{"compound": "Ge7C3", "space_group": "Imm2", "method": "SevenNet-l3i5 (machine-learned potential)", "remark": "doubtful: it relaxed to a cell whose proportions differ from the given one's by over 8%", "shear modulus (Hill average) [GPa]": 37.01, "Young's modulus (Hill average) [GPa]": 96.93, "Poisson's ratio (Hill average)": 0.310, "Vickers hardness (empirical estimate) [GPa]": 5.588, "longitudinal speed of sound in a polycrystal [km/s]": 4.904, "transverse speed of sound in a polycrystal [km/s]": 2.575}
{"compound": "BiSb3Se4Te2", "space_group": "Pm", "system": "-1.5% biaxial strain in the (001) plane", "method": "PBE+D3", "calculated smallest direct gap [eV]": 0.393}
{"compound": "GdPt2", "space_group": "Fd-3m", "experimental value": "saturation moment per atom 2.26 μB", "method": "WC", "net moment [μB per atom]": 0.00}
{"compound": "ZrTaTi2Si4", "space_group": "Cmmm", "system": "-2.25% biaxial strain in the (001) plane, other dimensions held", "method": "DFT (PBEsol)", "mean distance to the nearest neighbour [Å]": 2.590, "shortest distance from Ta to its first shell of neighbours [Å]": 2.562, "longest distance from Ta to its first shell of neighbours [Å]": 2.826}